Computed values

| Formula | Space group | System | Functional | E_vac − E_VBM [eV] |
|---|---|---|---|---|
| CsPO2S | P-1 | (010) facet, S-terminated, with Cs beneath, from the bulk band edges | r2SCAN+rVV10 | 5.64 |
| anhydrite (CaSO4) | Cmcm | (100) facet, O-terminated, with CaSO2 beneath, from the bulk band edges | HSE06 hybrid DFT | 8.86 |
| SrCaSeS | R3m | (10-17) facet, terminated by a half layer of Se, with Sr beneath, from the bulk band edges | HSE06 hybrid DFT | 5.65 |
| CaO2 | Pna2_1 | (110) facet, O-terminated, with O and CaO beneath, from the bulk band edges | HSE06 hybrid DFT | 6.03 |